DFT results

* GeSe2 (Fdd2), Rh dopant on a Ge site (site 2 of 2), 1/12 substitution: DFT-PBEsol substitution energy 0.80 eV
* Cd3S2Se4Zn3 (P3m1), neutral antisite Cd on the Zn sublattice (next to 3 S and 1 Se), 48-atom cell, chemical potentials of the pure elements: DFT (LDA) (remark: doubtful: it includes the strain energy of another functional's geometry) formation enthalpy -0.05 eV
* CeIr2Sn2 (P4/nmm), (100) surface, film thickness 4.4 Å: DFT-PBEsol avg. NN distance rNN 2.629 angstrom, separation of the film's two opposite outermost atomic planes 3.587 angstrom, minimum nearest-neighbour distance 2.569 angstrom
* AgBr6MnSnTl (R3): DFT-PBEsol net spin moment 0.50 μ_B/atom
* WRu3CoSi5 (P4mm): HISS DOS near EF (about ±0.4 eV) 0.320 states/eV per atom
* CHfN3Zr3 (Pm-3m), neutral antisite N on the C sublattice, 32-atom supercell: vdW-DF-C09 DOS near EF (about ±0.4 eV) 0.309 states/eV per atom
* SiGeS2Se2 (P21): HSE12 computed band-gap energy 3.58 eV
* Ni4Au2Si7, (001) film, about 8 Å thick, with Pd for the outermost Ni: DFT-PBEsol computed band-gap energy 0.00 eV